Simulation summary

Within PBEsol, trigonal InSc4BAs6 (P3m1) is found to have an atomic volume of 23.6 Å3/atom. Within LDA, MoSSe (P-6m2) (-1.5% uniaxial strain along [11-20]) (remark: doubtful) is found to have a me* of 0.50 m0.